Q: What does DFT-r2SCAN give for an O atom (bonded to 1 In, 2 Ga and 1 Zn; 3.66 Å from the defect) at interstitial H (charge -1; as H on metal; nearest metals Zn at 1.6 Å, Ga at 1.7 Å, Zn at 3.0 Å, Zn at 3.2 Å and Ga at 3.3 Å) in amorphous InGaZnO4 (a-InGaZnO4) (remark: not checked against measurements; a learned potential made the glass; usually not the lowest form at this charge; without the cell's charged background, about 0.2 eV higher per unit of positive charge; with the core hole its sign may differ)?
A: The initial-state O 1s core-level shift (CLS) from the mean O binding energy in the defect-free film is -0.08 eV and the change in the atom's initial-state O 1s binding energy on introducing the defect is -0.31 eV.